DFT results

Task: estimate the transition-state theory on ωB97M-V//r²SCAN+rVV10 with a CCSD(T) cluster correction result for the etch step (*Si)3SiH + H2O(g) + H2O(g) → (*Si)2SiH(OH) + *SiH + H2O(g) (H2O breaking the Si-Si back bond, with a second H2O as the proton's relay) on Si(111) with every top Si atom bearing a single H (periodic surface cell, 1.15 nm² in area) (remark: r2SCAN+rVV10 missed its lab check on barriers).
Answer: log10 of the rate constant of crossing the barrier in s⁻¹ (from the adsorbed state, 25 °C) -32.8, log10 of the rate constant of crossing the barrier in s⁻¹ (from the adsorbed state, 250 °C) -14.7 and log10 of the rate constant of crossing the barrier in s⁻¹ (from the adsorbed state, 600 °C) -5.1

Task: estimate the transition-state theory on ωB97M-V//r²SCAN+rVV10 result for the reaction Y-O-H* + Hf(NMe2)4 → Y-O-Hf(NMe2)3* + HNMe2 (next cycle's ligand exchange; following O-H* + YCp3 → O-Y(C5H5)2* + CpH and then O-Y(C5H5)2* + H2O → O-Y(C5H5)(OH)* + CpH and then O-Y(C5H5)(OH)* + H2O → O-Y(OH)2* + CpH; the grafted Y is bonded to three O and one OH of the surface) on hydroxylated α-cristobalite SiO2(101) with 4.9 single silanols per nm² (slab model with a 1.63 nm² lateral cell) (remark: r2SCAN+rVV10 missed its lab check on barriers; a barrierless path may exist; a lower path may exist; a surface group had already gained or lost an atom, unlike in the equation; the reference surface relaxed to a lower form; the starting fragment isn't quite the equation's).
Answer: log10 of the rate constant of crossing the barrier in s⁻¹ (from the adsorbed state, 100 °C) 9.0, log10 of the rate constant of crossing the barrier in s⁻¹ (from the adsorbed state, 200 °C) 9.8, log10 of the rate constant of crossing the barrier in s⁻¹ (from the adsorbed state, 300 °C) 10.3 and log10 of the rate constant of crossing the barrier in s⁻¹ (from the adsorbed state, 400 °C) 10.6

Task: estimate the transition-state theory on HSE06-D3(BJ)//r²SCAN+rVV10 result for the reaction SiHCl3(g) → SiHCl2* + Cl* (dissociative adsorption; SiHCl2 goes to the Ge atom and Cl to the Si atom) at neighbouring atoms of two dimers in one row (bare Si and bare Ge) on H-terminated Si(001)-(2×1) except at the reaction site (slab model with a 2.36 nm² lateral cell) (remark: r2SCAN+rVV10 missed its lab check on barriers).
Answer: log10 of the rate constant of crossing the barrier in s⁻¹ (from the adsorbed state, 800 °C) 10.9 and log10 of the rate constant of crossing the barrier in s⁻¹ (from the adsorbed state, 1000 °C) 11.1